HSE06 on r²SCAN geometries predicts that a Ga atom (bonded to 4 O; 3.67 Å from the defect) at an O vacancy holding two H (charge 0; as two H on metals; the missing O was bonded to 3 Ga; nearest metals Ga at 1.9 Å, Ga at 1.9 Å, Ga at 2.1 Å, Ga at 3.1 Å and Ga at 3.6 Å) in amorphous In-Ga-O with In:Ga = 1:5 (remark: such values missed their lab check; a learned potential made the glass) has a quadrupole coupling C_Q of ⁷¹Ga of 12.0 MHz. LAK on r²SCAN geometries gives a Ga atom (neighbours O at 1.93, 1.96, 2.04 and 2.08 Å; H at 1.57 Å; nearest metal Ga at 2.98 Å; 1.57 Å from the defect) at an O vacancy holding two H (charge +2; as one H on metal and a hydroxyl; the missing O was bonded to 3 Ga; nearest metals Ga at 1.8 Å, Ga at 2.3 Å, Ga at 2.7 Å, Ga at 3.0 Å and Ga at 3.0 Å) in amorphous In-Ga-O with In:Ga = 1:2 (remark: such values missed their lab check; a learned potential made the glass) a quadrupole coupling C_Q of ⁷¹Ga of -28.1 MHz and a field-gradient asymmetry η of 0.44. LAK on r²SCAN geometries predicts that a Ga atom (bonded to 5 O; 3.47 Å from the defect) at an O vacancy (charge +2; the missing O was bonded to 4 Zn; nearest metals Zn at 2.4 Å, Zn at 2.5 Å, Zn at 2.7 Å, Zn at 2.8 Å and Zn at 3.2 Å) in amorphous Ga-Zn-O with Ga:Zn = 1:2 (remark: such values missed their lab check; a learned potential made the glass; the sign means little, as η is near 1) has a quadrupole coupling C_Q of ⁷¹Ga of 18.7 MHz. LAK on r²SCAN geometries predicts that a Ga atom (bonded to 4 O; 2.87 Å from the defect) at interstitial H (charge +1; as a hydroxyl; nearest metals In at 2.5 Å, Ga at 2.7 Å, In at 2.7 Å, In at 2.8 Å and Ga at 2.9 Å) in amorphous In-Ga oxide (In:Ga = 1:1) (remark: such values missed their lab check; a learned potential made the glass) has a quadrupole coupling C_Q of ⁷¹Ga of 23.2 MHz. DFT (r2SCAN) predicts that a Ga atom (bonded to 5 O; to 4 O without the defect; 2.60 Å from the defect) at interstitial H (charge -1; as a hydroxyl; nearest metals Ga at 2.4 Å, Ga at 2.5 Å, Ga at 2.6 Å, Ga at 2.6 Å and Ga at 2.9 Å) in amorphous form of Ga₂O₃ (remark: such values missed their lab check; a learned potential made the glass; metals trap two of the electrons; includes a lasting rearrangement of the glass) has a quadrupole coupling C_Q of ⁷¹Ga of -14.0 MHz and a field-gradient asymmetry η of 0.57. r²SCAN with semicore states gives a Ga atom (bonded to 4 O at 1.82 to 1.86 Å) (the highest in coupling of 3 such) in amorphous In-Ga-Zn oxide (In:Ga:Zn = 1:3:2) (defect-free, quenched sample 8) (remark: such values missed their lab check; a learned potential made the glass) a quadrupole coupling C_Q of ⁷¹Ga of 17.3 MHz. DFT (r2SCAN) predicts that a Ga atom (neighbours O at 1.77, 1.83, 1.85 and 2.10 Å; nearest metal Ga at 2.79 Å; 2.94 Å from the defect) at an O vacancy (charge +2; the missing O was bonded to 3 Ga; nearest metals Ga at 2.3 Å, Ga at 2.3 Å, Ga at 2.9 Å, Zn at 3.0 Å and Ga at 3.0 Å) in a-In–Ga–Zn–O with cation ratio In:Ga:Zn = 1:4:1 (remark: such values missed their lab check; a learned potential made the glass; includes a lasting rearrangement of the glass) has a quadrupole coupling C_Q of ⁷¹Ga of 35.2 MHz and a field-gradient asymmetry η of 0.75. DFT (r2SCAN) gives a Ga atom (bonded to 4 O; 3.95 Å from the defect) at an O vacancy holding one H (charge +1; as H on metal; the missing O was bonded to 3 Ga; nearest metals Ga at 1.6 Å, Ga at 1.9 Å, Ga at 2.3 Å, Ga at 3.2 Å and Ga at 3.6 Å) in amorphous Ga-Zn-O with Ga:Zn = 5:1 (remark: such values missed their lab check; a learned potential made the glass; includes a lasting rearrangement of the glass) a quadrupole coupling C_Q of ⁷¹Ga of -13.4 MHz and a field-gradient asymmetry η of 0.22.